| Formula | Symmetry | System | Method | Remark | Result |
|---|---|---|---|---|---|
| CaGaLaSn | Amm2 | - | r2SCAN | - | K0 51 GPa |
| Ge2S3Te | C2 | +0.5% uniaxial strain along [010] | TASK | doubtful | hole effective mass mh* harmonically averaged over directions 1.505 mₑ |
| PbHg4Se5 | I-4m2 | - | AM05 | - | enthalpy of formation -0.32 eV/atom |
| Pb3Sc2O6 | I4/mmm | - | WC | - | conduction-band effective mass 0.39 mₑ |
| CsH3Cd2S2O10 | C2/m | - | PBEsol | - | enthalpy of formation -1.47 eV/atom |
| CSiZr2 | P63/mmc | - | PBEsol | - | D(E) averaged from about 0.2 eV below to about 0.2 eV above EF 0.343 states/eV per atom |
| Ni2Si6Ti | P-3m1 | - | MACE-MPA-0 (machine-learned potential) | - | lowest optical-branch frequency at the BZ center (negative for an imaginary mode) 92.82 cm-1 |
| Co3Rh2 | I4/mmm | at 2 GPa | PBEsol | - | D(E) averaged from about 0.2 eV below to about 0.2 eV above EF 1.330 states/eV per atom; spin polarization near the Fermi level -21.16 %; maximum atom-resolved spin moment 1.644 μB; E_MCA (positive: easy axis, negative: easy plane) -0.080 meV atom⁻¹; MAE per unit volume (positive for easy-axis anisotropy) -1.102 MJ/m³; orbital magnetic moment μL of the most magnetic species 0.065 μB |
| Ti2V2CN3 | Cmmm | +3.6% uniaxial strain along [001] | r2SCAN | - | cell parameter a 5.878 angstrom; lattice parameter b 8.325 angstrom; unit-cell parameter c 3.073 angstrom; mass density 5.558 g cm⁻³; average nearest-neighbor distance 2.057 angstrom; shortest bond length from Ti to its first coordination sphere 2.061 angstrom |
| Co2FeNb2 | Immm | - | PBEsol+DMFT | - | theoretical band gap 0.00 eV |
| Hg3SSe5Zn3 | P3m1 | on the lattice of Hg3Cd3SSe5 | vdW-DF-cx | - | theoretical band gap 0.00 eV |
| C6RuSi4Zr | Pmm2 | - | PBEsol+DMFT | - | maximum long-time d-shell magnetic moment in the paramagnetic phase 0.121 μB; maximum short-time (τ = 0) d-shell moment 1.567 μB; mass enhancement factor 1.056 |